Simulation summary

Formula & Space group & Case & Theory & Remark & Result & experimental value \\
\hline
cubic O4 Sr1 Zn3 & Pm$\bar{3}$m & - & vdW-DF-C09 & - & VRH Poisson's ratio 0.270; longitudinal acoustic velocity (polycrystalline average) 6.370 km/s; transverse elastic wave velocity in the polycrystal 3.578 km/s; θ$_{D}$ from the mean sound velocity 519.3 K & - \\
cubic Cs2 I6 K1 Mo1 & Fm$\bar{3}$m & - & PBEsol+DMFT & - & highest long-lived on-site d-electron moment in the paramagnetic (PM) phase 2.929 μ_B; largest instantaneous d-electron local moment 3.147 μ_B & - \\
orthorhombic Ba2 F5 & Ibam & - & r²SCAN+SOC & - & volume 17 A^3/atom & - \\
MgIn2SeS3 & P1 & - & r2SCAN & - & average distance from S to its 3 nearest neighbors 2.474 Å & - \\
orthorhombic Bi1 In1 Rb2 & Cmcm & - & PBEsol & - & enthalpy of formation -0.2 eV atom⁻¹ & - \\
tetragonal B1 Bi1 Si2 & I$\bar{4}$2d & - & r2SCAN & - & compression modulus 88 GPa & - \\
monoclinic Ba1 Nb1 O8 P2 & C2/m & +1.5% uniaxial strain along [100] & HSE06 & - & volume 15 A^3/atom & - \\
orthorhombic Al1 Ga1 In2 P4 & Amm2 & - & PBEsol & - & volume 23 A^3/atom & - \\
tetragonal Hf3 Ni1 & P4/mmm & - & HSE06 & - & enthalpy of formation -0.1 eV atom⁻¹ & - \\
orthorhombic Al4 In1 P5 & Imm2 & - & rev-vdW-DF2 & - & hole conductivity effective mass (directional harmonic mean) 0.465 m0 & - \\
zincblende beryllium sulfide & F$\bar{4}$3m & -1% uniaxial strain along [110] & r2SCAN & - & volume 14 A^3/atom & - \\
Sc2Se3 & C2/c & on the lattice of Sc2S3 & vdW-DF3-opt1 & doubtful: the gap is so narrow that the bands may be crossed or inverted & calculated direct gap E$_{g}$,dir 0.467 eV & unstrained Sc2Se3 (Fddd): band gap = 2.13 eV \\